Simulation summary

HSE06 run on Pd5ZnBi in P4/mmm, no. 123, Sb at the Bi position, 1 in every 4 substituted finished: density of states within about 0.4 eV of the Fermi level = 0.294 states/eV per atom
BEEF-vdW run on (010)-oriented Ni2AuAgSn4 surface in C2/m, no. 12, 4.1 Å thick layer (remark: doubtful) finished: density of states within about 0.2 eV of the Fermi level = 0.532 states/eV per atom
HSE03+SOC run on (001)-oriented BaCa2Sn surface in Cmcm, no. 63, 13.5 Å thick layer (remark: doubtful: it includes the strain energy of another functional's geometry) finished: surface energy = 0.59 J/m²
r²SCAN run on ZrPd6Zn in P4/mmm, no. 123, neutral vacant Zr site, 32-site supercell finished: density of states within about 0.4 eV of the Fermi level = 0.739 states/eV per atom
HSE06 run on Rh2Co3Ni in P3m1, no. 156 finished: net moment = 1.41 μB per atom
HSE06 run on YSc4AlN6 in Pm finished: theoretical widest gap near the Fermi level = 1.222 eV, theoretical gap between filled and empty levels = 1.222 eV
HSE06 run on Zr3RuFe2 in P4/mmm, neutral Zr vacancy (14-fold site), 24-atom cell finished: density of states within about 0.4 eV of the Fermi level = 0.456 states/eV per atom, spin polarisation near the Fermi level = -4.18 %, net spin moment of the cell = 12.76 μB, largest spin moment on one atom = 2.548 μB
LDA run on PtB in I4/mmm, (100) surface, 9.5 Å film finished: work function = 5.34 eV
r²SCAN run on La3Au3AsP2H3 in R3, no. 146 finished: mean electron mass = 0.22 electron masses
r²SCAN run on (100)-oriented Y4InSe3 surface in I4/mmm, no. 139, 14.5 Å thick layer finished: mean distance to the nearest neighbour = 2.882 Å, distance between the film's outermost nuclei = 12.35 Å, shortest distance between two atoms = 2.789 Å
LDA run on Ca2MgZn4Ge3 in P-4m2, no. 115, Ag at the Mg position, 1 in every 4 substituted finished: density of states within about 0.4 eV of the Fermi level = 0.216 states/eV per atom
PET-OMAD-S (machine-learned potential) run on KAgSe in P4/nmm, no. 129, Au at the Ag position, 1 in every 8 substituted (remark: doubtful) finished: substitution energy = 0.44 eV